According to GGA-PBEsol, the band of the symmetric C-H stretch of CH3 bonded to Si (3 modes per cell) at the reacting site before the step O-SiMe3* + ZnEt2 → O-ZnEt* + SiMe3Et (earlier: SiMe3(NMe2) binds at O-H and loses NMe2 as HNMe2) on hydroxylated α-Al2O3(0001), with 15.3 bridging OH per nm² (1.4 nm² cell) has a mean length of the stretching bonds of 1.105 Å.

According to r2SCAN+rVV10//rev-vdW-DF2, MoO2(acac)2 adsorbed on Mo(321) precovered with 5.4 CO per nm² (1.67 nm² cell, acac: acetylacetonate) (remark: the same calculation in rev-vdW-DF2 missed its lab check on clean surfaces; an adsorbed state may be short-lived) has a change in adsorption energy from the clean surface (positive if weaker) of 2.55 eV.

At the DD-RSH-CAM level, an arsenic atom occupying an antimony lattice site (As_Sb) in BiSbTe3 (P2/m, #10) (chemically ordered alloy) (remark: this method missed its lab check) shows an only stable charge of 0.00 e.

At the PBEsol (partly with r2SCAN force constants) + T-matrix and Boltzmann transport level, magnesium at a substitutional site (Mg_C) in cubic diamond (carbon) (neutral charge state, spin moment 2 μB, defect density 1×10²⁰ cm⁻³) (remark: the same calculation in r2SCAN missed its lab check; leaves out scattering by the defect's spin or reorientation; rough, as its spin state depends on the k-points; sensitive to a small gap between the defect's levels) shows a reduction of the lattice thermal conductivity at 300 K of 87 % and an added thermal resistivity at 300 K of 3.0 m K/kW.

At the r2SCAN ΔSCF on r2SCAN+rVV10 geometries level, a Si atom (in Cl3Si; bonded to 3 Cl, and to Al of the surface) of the adsorbed product of the step SiCl4 → SiCl3* + Cl* on bare Al(111) (coverage 0.91 per nm²) (remark: its lab check passed, but had no case like this; the product may have lower forms) shows a core-level Si 2p3/2 binding energy (from the Fermi level, calibrated to one measured line) of 101.54 eV.

At the TASK on r2SCAN geometries level, c-Ge (Fd-3m) at a substitutional V doping level of 6.8×10²⁰ cm⁻³ (atomic fraction 1.56%) (periodic dopants in the neutral charge state, undoped r2SCAN lattice vectors, spin-orbit effects omitted, bottom of the conduction band taken at L) (remark: not checked against measurements) shows a shift on doping of the lowest level into which the valence band edge splits (majority spin) of -0.197 eV, a spectral weight of the lowest level into which the valence band edge splits (majority spin) of 81 %, a shift on doping of the second-lowest level into which the valence band edge splits (majority spin) of 1.382 eV and a spectral weight of the second-lowest level into which the valence band edge splits (majority spin) of 12 %.

According to r2SCAN+rVV10, the etch step *HfF2 + HF(g) → *HfF2-F + H (on 1 O), where F is shared with Hf (HF splitting its H-F bond; once the site has reacted with 2 HF) on bare monoclinic HfO2(001) (1.06 nm² cell) (remark: the product is barely a minimum; the surface is metastable, as it has a lower form) has a zero-point correction to the reaction energy (from the separated reactants to the product) of 0.10 eV.

According to rev-vdW-DF2, the reaction MoCpN* + H* → MoN* + CpH* on Mo/N-terminated β-Mo2N(001) (remark: this method missed its lab check; only an estimate, as no saddle converged) has an activation barrier from the separately adsorbed reactants of 2.71 eV.

According to r2SCAN-D4//ωB97X-D3(BJ), the insertion reaction SiCl(CH3)3 + GeH2 → CH3GeH2SiCl(CH3)CH3 in the gas phase has a reaction enthalpy at 298 K of -163.0 kJ/mol.

At the LAK on r2SCAN geometries level, an In atom (bonded to 6 O at 2.09 to 2.48 Å) in amorphous InGaZnO_x (In/Ga/Zn molar ratio 2/3/1) (pristine structure from quench run 7) (remark: such values missed their lab check, which had only other elements; a learned potential made the glass) shows a quadrupole coupling C_Q of ¹¹⁵In of 120 MHz.

At the DD-RSH-CAM level, Ge on Mg's site in MgZnSe2 (P-4m2) (an ordered alloy) shows a distance from the Ge atom to its nearest neighbour, Se (charge +2) of 2.37 Å, a displacement of the Ge atom from the lattice site (charge +2) of 0.01 Å, a distance from the Ge atom to its nearest neighbour, Se (charge 0) of 2.68 Å and a displacement of the Ge atom from the lattice site (charge 0) of 0.03 Å.

According to HSE06+D3(BJ)//r2SCAN+rVV10, a supported Zn_4 cluster on bare MgO(100) (unreacted with the surface) (remark: the same calculation in r2SCAN+rVV10 missed its lab check) has an energy of the heaped or upright form less the flat-lying form of -0.30 eV.

At the rev-vdW-DF2 level, the band of the Zn-C stretch of CH2 bonded to C and Zn (mixed with the Ga-O stretch of O bonded to Ga, In and Zn; one mode per cell) at the reacting site before the step O-H* + O-ZnEt* → (O)2Zn* + C2H6 (earlier: ZnEt2 binds at O-H and loses Et as C2H6) on OH-terminated amorphous InGaZnO4 (6.9 OH nm⁻²) (slab model with a cell area of 1.2 nm²) (remark: one small patch, and a learned potential made the glass) shows a mean length of the stretching bonds of 1.940 Å.

At the DFT-LDA level, Al-substituted polar orthorhombic ZrO2 with Al on 12.5% of cation sites and 3.12% of the O sites vacant to compensate it (epitaxially strained to the (111) plane of the polar phase at 0% biaxial strain, in its own lowest-energy orientation, single Zr28Al4O62 SQS) (remark: not checked against measurements; the best-oriented polar phase is strongly distorted) shows a computed band gap (counting any defect levels) of 3.75 eV.

According to rev-vdW-DF2, the reaction CH* → C* + H* on Si-terminated HfSi(210) (axes b < c < a) (remark: not checked against measurements; the surface itself rearranges) has a reaction energy (each species adsorbed separately) of 0.78 eV.

According to ωB97M-V/SMD//B3LYP-D4 with 12 explicit outer waters, the aqueous-phase equilibrium with reactants [Cu(H2O)4]⁺ + C6H18N4 and products [Cu(C6H18N4)]⁺ + 4 H2O (ligand, in any protonation state: triethylenetetramine) (remark: this method missed its lab check; the method's mean absolute error on like measurements is 2.5 log units) has a log10 of the binding constant at 25 °C of 14.4 and a standard Gibbs energy of reaction at 25 °C of -82.5 kJ/mol.

According to PBE0-D3(BJ) on r2SCAN+rVV10 geometries, the reaction Y-O + HBr → Y-Br + H-O of one molecule with one Y-O bond in amorphous Y2O3 (at one 2.21 Å bond picked as typical, with the attacked Y bonded to 6 O, and the leaving O to 4 Y at angles of 100°, 104° and 123° to the bond) (remark: a learned potential made the glass) has a computed gap of the cell at Γ (before the molecule comes) of 6.05 eV.

According to harmonic transition-state theory on RPBE//rev-vdW-DF2, the reaction Ta(CH3)3Cl2* → Ta(CH3)2Cl2* + CH3* on Al-terminated Al3Ta(110) precovered with 17.9 Ta per nm² (1.4 nm² cell) (remark: may be too fast, as any rise to the separated fragments isn't counted; DFT didn't follow the whole path; further bonds break past the saddle) has a log10 of the reaction probability per collision from the gas (300 °C) of 0.0.

According to HSE06 on r2SCAN geometries, a Ga atom (neighbours O at 1.80, 1.85 and 1.86 Å; H at 1.58 Å; nearest metal Zn at 2.98 Å; 1.58 Å from the defect) at an O vacancy with one H 2.4 Å away (charge -1; as H on metal; the missing O was bonded to 3 Ga; the metals nearest to the vacant site are Ga at 1.4 Å, Zn at 2.0 Å, Ga at 2.3 Å, Zn at 3.0 Å and Ga at 3.2 Å) in amorphous InGaZnO_x (In/Ga/Zn molar ratio 1/2/1) (remark: such values missed their lab check; a learned potential made the glass; metals trap two of the electrons, and in HSE06 such forms are almost never as stable as charge +1) has a quadrupole coupling C_Q of ⁷¹Ga of 9.8 MHz and a field-gradient asymmetry η of 0.72.

At the optB86b-vdW on r2SCAN geometries level, vacancy-assisted potassium migration in ruthenium aluminide (RuAl) (Pm-3m, #221) (occupying the Al lattice site, associated with a missing Al atom) (remark: not checked against measurements; a structure wasn't relaxed in its final electronic state; the vacancy wasn't relaxed in its final electronic state; in the lowest pair an atom of Ru has filled the Al vacancy and left its own site empty) shows a solute-vacancy binding energy (positive if they attract) of 1.46 eV.

At the LAK on r2SCAN geometries level, a Ga atom (neighbours O at 1.85, 1.86 and 1.88 Å; H at 1.55 Å; nearest metal Ga at 2.75 Å; 1.55 Å from the defect) at interstitial H (charge -1; as H on metal; nearest metals Ga at 1.5 Å, Ga at 2.5 Å, Ga at 2.8 Å, Ga at 2.9 Å and Ga at 2.9 Å) in amorphous Ga-Zn oxide (Ga:Zn = 5:1) (remark: such values missed their lab check; a learned potential made the glass; usually not the lowest form at this charge; includes a lasting rearrangement of the glass) shows a quadrupole coupling C_Q of ⁷¹Ga of 21.1 MHz and a field-gradient asymmetry η of 0.88.

According to r2SCAN meta-GGA, an O atom (bonded to 2 In and 2 Zn; 3.03 Å from the defect) at an O vacancy (charge 0; the missing O was bonded to 2 In and 2 Zn; nearest metals Zn at 1.6 Å, In at 1.9 Å, In at 2.4 Å, Zn at 2.6 Å and Ga at 3.3 Å) in amorphous InGaZnO_x (In/Ga/Zn molar ratio 1/1/2) (remark: not checked against measurements; a learned potential made the glass; with the core hole its sign may differ) has an initial-state O 1s binding-energy shift (relative to its element's mean in the defect-free film) of 0.11 eV and an initial-state O 1s binding-energy shift (relative to the same atom without the defect) of 0.07 eV.

According to HSE06 on r2SCAN+rVV10 geometries, B3-type AlN with Nd at 4.17% cation-site occupancy (0 GPa, Al46Nd2N48 quasirandom supercell, single configuration) (remark: not checked against measurements) has an energy relative to the wurtzite phase of 58.3 meV per formula unit.

According to HSE06 hybrid DFT, an O2 molecule at an interstitial site in amorphous InGaZnO with an In:Ga:Zn ratio of 4:2:3 (remark: a learned potential made the glass; not checked against measurements, and a related check on crystals missed) has a standard deviation over sites beside voids of the transition level (0/-2) of 0.24 eV and a standard deviation over sites beside voids of the transition level (0/-1) of 0.19 eV.

According to harmonic transition-state theory on r2SCAN+rVV10//rev-vdW-DF2, the Ir(111) surface step CH3CH2OH(a) → CH3CHOH(a) + H(a) (1.9 MeCp/nm² preadsorbed) (periodic surface cell of 1.61 square nanometres) (remark: the same calculation in rev-vdW-DF2 missed its lab check on clean surfaces' barriers) has a log10 of the forward rate constant in s⁻¹ (200 °C) of 7.1, a log10 of the forward rate constant in s⁻¹ (300 °C) of 8.1, a log10 of the forward rate constant in s⁻¹ (400 °C) of 8.8 and a log10 of the backward rate constant in s⁻¹ (300 °C, per site at unit coverages) of 5.5.

According to r2SCAN meta-GGA, an O atom (bonded to 1 In and 2 Ga; to 3 Ga without the defect; 2.91 Å from the defect) at an O vacancy holding one H (charge -1; as H on metal; the missing O was bonded to 1 In and 2 Ga; nearest metals In at 1.9 Å, Ga at 2.0 Å, Ga at 2.8 Å, Ga at 3.5 Å and Ga at 3.6 Å) in amorphous ternary oxide containing indium and gallium in a mole ratio of 1 to 5 (remark: not checked against measurements; a learned potential made the glass; it may ionize in a larger cell; metals trap two of the electrons, and in HSE06 such forms are almost never as stable as charge +1; without the cell's charged background, about 0.2 eV higher per unit of positive charge; with the core hole its sign may differ) has an initial-state O 1s binding-energy shift (relative to its element's mean in the defect-free film) of -0.17 eV and an initial-state O 1s binding-energy shift (relative to the same atom without the defect) of -0.38 eV.

At the LAK on r2SCAN geometries level, an O atom (bonded to 1 In and 3 Zn; 2.48 Å from the defect) at an O vacancy (charge 0; the missing O was bonded to 1 In and 3 Zn; nearest metals Zn at 1.6 Å, In at 1.6 Å, Zn at 2.2 Å, Zn at 2.8 Å and In at 3.3 Å) in amorphous ternary oxide containing indium and zinc in a mole ratio of 1 to 2 (remark: such values missed their lab check; a learned potential made the glass; it may ionize in a larger cell) shows a quadrupole coupling C_Q of ¹⁷O of 2.58 MHz.

According to LAK with a full core hole on r2SCAN geometries, an O atom (of a hydroxyl; neighbours Zn at 1.99 Å (which has 4 O), In at 2.16 Å (6 O), Ga at 2.30 Å (5 O); H at 0.973 Å; 0.97 Å from the defect) at interstitial H (charge +1; as a hydroxyl; nearest metals Zn at 2.5 Å, In at 2.7 Å, Ga at 2.8 Å, Ga at 3.0 Å and In at 3.1 Å) in amorphous InGaZnO_x (In/Ga/Zn molar ratio 3/1/2) (smeared by 1 eV, energy axis anchored to the peak position measured for ZnO) (remark: not checked against measurements; a learned potential made the glass; the structure isn't a minimum in HSE06) has a peak cross-section of the O K-edge absorption (the only peak) of 1.48 Mb.

At the PBEsol + Landauer transport level, Ta occupying the Cu site at the (211) twin boundary in θ-CuAl2 (2.71 at/nm² of solute) (remark: the same calculation in r2SCAN missed its lab check on pure metals' clean boundaries; may include another fault beside the boundary; a lower, rearranged form isn't counted; the solute changed the boundary's structure; may not be converged) shows a specific resistance added to the clean boundary's of 0.264 fΩ m², a specific resistance of 1.13 fΩ m², a mean electron reflection probability of 52.7 % and a Landauer conductance per area of 0.4665 ×10¹⁵ S/m².

At the ωB97X-D3(BJ) level, the gas-phase ligand-exchange reaction SiH2I2 + Al(C2H5)3 → SiH2ICH2CH3 + Al(C2H5)2I shows a reaction entropy at 298 K and 1 bar of 6.0 J/(mol K) and a zero-point contribution to the reaction enthalpy of 5.0 kJ/mol.

According to HSE06 ΔSCF, an N atom (bonded to 1 N at 1.51 Å and 2 Si at 1.72 to 1.82 Å; 2.6 Å from the defect's centre; 3.5 Å into the amorphous Si3N4 from the interface) at interstitial O (charge 0; 2.4 Å into the amorphous Si3N4 from the interface) in a stack of SiO2 film on Si3N4 (remark: atoms' shifts narrowly missed their lab check; one small model of the interface; atoms move off their sites) has a core-level N 1s binding-energy shift (relative to the mean line inside the amorphous Si3N4 without the defect) of 1.29 eV.

At the LC-ωPBE-D3(BJ)/SMD//B3LYP-D4 with no outer waters and a literature proton hydration energy level, the reaction [La(NH2OH)(H2O)7]³⁺ ⇌ [La(NH2OH)(OH)(H2O)6]²⁺ + H⁺ in aqueous solution (ligand, in any protonation state: hydroxylamine) (remark: the same calculation in ωB97M-V/SMD missed its lab check; the method's mean absolute error on like measurements is 4.1 log units) shows a pKa at 25 °C of 9.9.